r2SCAN+rVV10 run on rhombohedral La8Ru4I3 in R-3m, #166 finished: theoretical bandgap = 0.0 eV
DFT (r2SCAN) run on cubic MnRu in Pm-3m, #221 finished: shear modulus = 113 GPa, Young's modulus E = 287 GPa
r2SCAN+rVV10 run on cubic Na3ScBr6 in Fm-3m, #225 finished: ρ_calc = 3.15 g/cm3, ΔE vs. competing phases = 167 meV atom⁻¹, cohesion energy = 3.35 eV per atom
r2SCAN+rVV10 run on monoclinic TlCrCl3 in C2/c, #15 finished: cell volume per atom = 25 Å^3/atom
DFT (r2SCAN) run on Mn3S4 in C2/m finished: ρ_calc = 3.85 g/cm3, ΔE vs. competing phases = 34 meV atom⁻¹, cohesion energy = 4.01 eV per atom, N(EF) = 0.40 per eV per atom
DFT (r2SCAN) run on tetragonal CuNiF4 in P-421m, #113 finished: ρ_calc = 4.97 g/cm3, ΔE vs. competing phases = 18 meV atom⁻¹, cohesion energy = 4.04 eV per atom
DFT (PBE) run on orthorhombic AlSiO2(PO4) in I222, #23 finished: theoretical Eg^dir = 5.43 eV
hybrid DFT (HSE06) run on orthorhombic Cs2S in Pnma, #62 finished: theoretical Eg^dir = 3.30 eV
DFT (r2SCAN) run on Y2Co3Al in R-3m finished: cell volume per atom = 17 Å^3/atom
hybrid DFT (HSE06) run on monoclinic K4MnN3 in C2/m, #12 finished: electronic band gap at the HSE06 level = 0.00 eV
PBE+U run on orthorhombic LiMgVF7 in C2221, #20 finished: formation energy per atom = -3.3 eV per atom
DFT (r2SCAN) run on rhombohedral NaAsF6 finished: ρ_calc = 3.24 g/cm3, ΔE vs. competing phases = -184 meV atom⁻¹, cohesion energy = 3.74 eV per atom
hybrid DFT (HSE06) run on monoclinic Sm2SCl4 in C2/c, #15 (remark: 4f levels left out) finished: theoretical bandgap = 4.6 eV
DFT (r2SCAN) run on cubic MgCoSb in F-43m, #216 finished: largest local moment = 0.95 Bohr magnetons, volume magnetization μ0M = 0.00 T, magnitude of the spin polarization at the Fermi level = 0.0 %, energy of the lowest non-ferromagnetic order relative to the ferromagnetic state = -19 meV per magnetic atom
DFT (r2SCAN) run on BeSiN2 in Cmmm finished: formation energy per atom = -1.3 eV per atom
DFT (r2SCAN) run on cotunnite TaON finished: formation energy per atom = -1.9 eV per atom
hybrid DFT (HSE06) run on orthorhombic GaAlTe3 in Pcca, #54 finished: theoretical bandgap = 1.9 eV
DFT (PBEsol) run on orthorhombic KAg(CO3)F in Pmc21, #26 finished: magnetization M = 0.0 μB/atom
DFT (r2SCAN) run on orthorhombic CoPtO4 in Pmn21, #31 finished: ρ_calc = 9.13 g/cm3, ΔE vs. competing phases = 30 meV atom⁻¹, cohesion energy = 4.47 eV per atom, N(EF) = 0.28 per eV per atom
DFT (r2SCAN) run on Mn2RhBe3 in P63/mmc finished: ρ_calc = 6.01 g/cm3, ΔE vs. competing phases = 66 meV atom⁻¹, cohesion energy = 4.23 eV per atom, N(EF) = 0.35 per eV per atom
r2SCAN+U run on cubic RaBaFeMoO6 in F-43m, #216 finished: formation energy per atom = -2.5 eV per atom
DFT (r2SCAN) run on orthorhombic LiBi3O4Cl2 in Amm2, #38 finished: theoretical bandgap = 3.0 eV
DFT (r2SCAN) run on cubic ZrRh2 in Fd-3m, #227 finished: cell volume per atom = 16 Å^3/atom
DFT (PBE) run on Li3Be2B4 in C2/m finished: shear modulus = 57 GPa, Young's modulus E = 133 GPa